Computed values

Within HISS, B₃C₂ErGd (No. 38) (SL with (m, n) = (1, 1)) is found to have a density of electronic states g(E) within roughly 0.4 eV on either side of the Fermi level of 0.203 states/eV per atom, a spin polarisation of the electronic states near the Fermi level of 9.86 % and a maximum site-projected spin moment of 6.976 μ_B.
Cd₃Y (No. 225) was studied in HISS, where its density of electronic states g(E) within roughly 0.4 eV on either side of the Fermi level equals 0.272 states/eV per atom.
Within DFT (LDA), B₃CoHf (No. 63) is found to have a density of electronic states g(E) within roughly 0.4 eV on either side of the Fermi level of 0.260 states/eV per atom.
sodium titanium disulfide (NaTiS₂) (No. 164) was studied in DFT (r2SCAN), where its density of electronic states g(E) within roughly 0.4 eV on either side of the Fermi level equals 0.568 states/eV per atom.
Within hybrid DFT (HSE06), CrB-type YGe (Cmcm) is found to have a density of electronic states g(E) within roughly 0.4 eV on either side of the Fermi level of 0.401 states/eV per atom.
Within DFT-PBEsol, CdZr₃ (No. 139) is found to have a density of electronic states g(E) within roughly 0.4 eV on either side of the Fermi level of 0.939 states/eV per atom.
Within r²SCAN+SOC, Ag₆HgInMg₄ (No. 10) (SL with (m, n) = (1, 1)) is found to have a density of electronic states g(E) within roughly 0.4 eV on either side of the Fermi level of 0.233 states/eV per atom.
Mo₃Si₂V₃ (No. 148) (SL with (m, n) = (2, 2)) was studied in hybrid DFT (HSE06), where its density of electronic states g(E) within roughly 0.4 eV on either side of the Fermi level equals 0.329 states/eV per atom.
In₂SSe (No. 123) (SL with (m, n) = (1, 1)) was studied in hybrid DFT (HSE06), where its density of electronic states g(E) within roughly 0.4 eV on either side of the Fermi level equals 0.379 states/eV per atom.
PtRuV₂ (No. 47) (SL with (m, n) = (1, 1)) was studied in SCAN+rVV10, where its density of electronic states g(E) within roughly 0.4 eV on either side of the Fermi level equals 1.088 states/eV per atom.
Within DFT-PBEsol, Ag₄AlLaY₂ (No. 123) (SL with (m, n) = (1, 1)) is found to have a density of electronic states g(E) within roughly 0.4 eV on either side of the Fermi level of 0.737 states/eV per atom.
Within DFT-PBEsol, AsCu₃S₂Se₂ (No. 35) (SL with (m, n) = (1, 1)) is found to have a density of electronic states g(E) within roughly 0.4 eV on either side of the Fermi level of 0.444 states/eV per atom.
Within LDA (VWN), Ba2Mg4CoPt (Amm2) (1 + 1 superlattice) is found to have a density of electronic states g(E) within roughly 0.4 eV on either side of the Fermi level of 0.782 states/eV per atom and a maximum site-projected spin moment of 0.001 μ_B.
AgAuTa₆ (No. 123) (SL with (m, n) = (2, 2)) was studied in BEEF-vdW, where its density of electronic states g(E) within roughly 0.4 eV on either side of the Fermi level equals 0.922 states/eV per atom.
Within hybrid DFT (HSE06), Au₂CoCu₂In₂Ni (No. 47) (SL with (m, n) = (2, 2)) (remark: not the ground state) is found to have a density of electronic states g(E) within roughly 0.4 eV on either side of the Fermi level of 0.271 states/eV per atom, a spin polarisation of the electronic states near the Fermi level of -6.80 % and a maximum site-projected spin moment of 2.027 μ_B.
CoIrTi₈ (No. 83) (SL with (m, n) = (1, 1)) was studied in SG4, where its density of electronic states g(E) within roughly 0.4 eV on either side of the Fermi level equals 1.241 states/eV per atom.